Calculated properties

An ordered monolayer of the sulfonic acid C18H38O3S (R-SO3H → RSO3* + ½ H2, R = octadecyl) on pristine Ta(110) was studied in rev-vdW-DF2 (remark: this kind of calculation missed its lab check), where its grafting density σ with minimum energy per molecule (σ = 3.72, 4.35 or 5.21) equals 3.72 molecules/nm².

Within HSE06 on r²SCAN geometries, decohesion at a (111) layer of germanium atoms substituting for silicon in Si (space group No. 227) (Ge coverage 3.9 atoms nm⁻² or 1 per 2 primitive 1×1 cells, no net cell charge, cleavage through a 2.36 Å interlayer gap) (remark: not checked against measurements; may depend on the slab's thickness; less certain, as the guest may lift the face's reconstruction) is found to have a change in relaxed work of separation per Ge atom (bulk-to-surface segregation energy, negative if embrittling) of -0.25 eV, a relative change in relaxed cleavage energy compared with the pristine crystal of -5.1 % and an ideal work of separation to form two relaxed surfaces of 2.90 J/m2.

Within r²SCAN+rVV10, an O dangling bond (backed by one Si) with added H near the interface of amorphous SiO2 on monolayer MoS2 (0.7 Å into the a-SiO2 from interface 2) (remark: one site in one model; includes a wider rearrangement of the stack; a lower structure may be missing; the same calculation in HSE06 missed its lab check) is found to have a binding energy (positive if bound) relative to a free H atom, Fermi level at mid-gap of monolayer MoS2 of 4.64 eV and a binding energy relative to a free H atom, positive if bound, Fermi level at the conduction-band bottom of 1L MoS2 of 3.77 eV.

substitutional nitrogen (N_O) near the interface in an amorphous Al2O3-on-InGaZnO4 stack, both layers amorphous (interface 2, depth 2.6 Å into a-Al2O3, 2 aluminum neighbors) was studied in r²SCAN (remark: one site in one model; the glass itself may hold the carrier; its depth differs with its charge; the same calculation in HSE06 missed its lab check), where its defect level (+1/0) above EV of a-InGaZnO4 equals 0.92 eV.